Simulation summary

r²SCAN+U run on FeGa(BO3)2 (R-3, #148) finished: average partial charge on iron by Bader partitioning = 2.02 e, average partial charge on gallium by Bader partitioning = 2.07 e, average partial charge on boron by Bader partitioning = 2.43 e, average partial charge on oxygen by Bader partitioning = -1.49 e
r²SCAN+rVV10 run on La2Br5 (P21/m) finished: mh* along b = 7.4 m0, hole effective mass along [10−1] = 10 m0
DFT-r2SCAN run on RaSrGdBiO6 (C2/c) finished: E above hull = 27 meV/atom, crystal binding energy relative to isolated atoms = 5.24 eV atom⁻¹, mass density = 8.06 g/cm3, E_form (SOC) = -2.527 eV atom⁻¹
DFT-r2SCAN run on EuBN2 (R-3c, #167) finished: boron electric field gradient (Vzz) = 2.65 ×10²¹ V/m², B quadrupolar asymmetry parameter ηQ = 0.13, absolute value of eQV_zz/h at the boron nucleus = 2.60 MHz, position of the highest-frequency peak in the boron NQR spectrum = 1.30 MHz
DFT-r2SCAN run on MnCo2ZnC (P4/mmm, #123) finished: volume = 11.1 Å³/atom
r²SCAN+U run on MgMn3TiO8 (Cm) finished: average partial charge on magnesium by Bader partitioning = 1.76 e, average partial charge on manganese by Bader partitioning = 1.87 e, average partial charge on titanium by Bader partitioning = 2.36 e, average partial charge on oxygen by Bader partitioning = -1.22 e
DFT-r2SCAN run on TiTaSi2Sb2 (P4mm) finished: Re(ε) at 633 nm = 20, imaginary permittivity ε″ at 633 nm = 18
GW (G0W0 from r²SCAN) run on CdZnTe2 (R3m) finished: theoretical Eg (direct) = 1.94 eV, QP weight at the VBM = 0.78, spectral weight of the quasiparticle peak at the CBM = 0.80, bandgap calculated with spin–orbit coupling (SOC) = 1.67 eV, theoretical minimum direct band gap with spin-orbit coupling = 1.67 eV
r²SCAN+rVV10 run on CsScV2S7 (C2, #5) finished: E_f = -1.28 eV atom⁻¹
DFT-r2SCAN run on Ca2InSi (Amm2, #38) finished: L* value = 73, color coordinate a* = 5, b* = 2, chroma C* = 6
DFT-r2SCAN run on Ti2VPd (P4/mmm, #123) finished: highest spin moment in any atom-centred sphere = 1.28 μB
DFT-r2SCAN run on Sr2PdCu2 (C2/m, #12) finished: Sr-4d N(EF) per eV per Sr atom = 0.43, Pd-4d N(EF) per eV per Pd atom = 0.15, Cu-3d N(EF) per eV per Cu atom = 0.070
DFT-r2SCAN run on rutile TaO2 (P42/mnm) finished: unscreened intraband plasma energy = 4.97 eV, minimum Drude plasma frequency over polarization directions = 2.98 eV, lowest volume plasmon energy Ep = 3.44 eV, width Δ(ħω) of the transparency band above the plasmon = 0.94 eV, Q_LSP (−ε′/ε″) at 633 nm = 1.1, solar absorptance of an opaque sample = 53 %
r²SCAN+rVV10 run on Cs3YAc2Se6 (C2/m, #12) finished: volume = 36.1 Å³/atom
DFT-r2SCAN run on LaY3S6 (P2_1/m, #11) finished: stiffness matrix element C46 = -0.9 GPa
DFT-r2SCAN run on LiGd2Ru (Fm-3m) finished: Gd 5d electron count per atom (filled states) = 2.2, gadolinium 5d band centre (filled states only, Fermi level at zero) = -1.66 eV, Gd 4f electron count per atom (filled states) = 7.0, gadolinium 4f band centre (filled states only, Fermi level at zero) = -5.07 eV, Ru 4d electron count per atom (filled states) = 7.5, ruthenium 4d band centre (filled states only, Fermi level at zero) = -1.72 eV